{"compound": "free-standing (011) slab of polar orthorhombic (Pca21) ZrO2 with 8 cation layers", "system": "polar axis: c, surface substitution: O by NH, 3 per face, cell area: 38 Å²", "method": "PBEsol on r2SCAN+rVV10 geometries", "remark": "not checked against measurements", "E(parent bulk) − E(monoclinic P21/c bulk) [meV per cation]": 52.3}
{"compound": "free-standing (111) slab of polar orthorhombic (Pca21) HfO2 with 5 cation layers", "system": "polar axis: c, surface substitution: O by NH, 2 per face, cell area: 45 Å²", "method": "r2SCAN on r2SCAN+rVV10 geometries", "remark": "not checked against measurements", "E(parent bulk) − E(monoclinic P21/c bulk) [meV per cation]": 61.7}
{"compound": "a free-standing (010) film of 2 cation layers cut from polar orthorhombic (Pca21) Hf0.5Zr0.5O2", "system": "polar axis c, Hf and Zr in alternate planes, in-plane lattice relaxed, with areas as cut, bare", "method": "r2SCAN+rVV10", "remark": "not checked against measurements", "E(parent bulk) − E(monoclinic P21/c bulk) [meV per cation]": 38.7}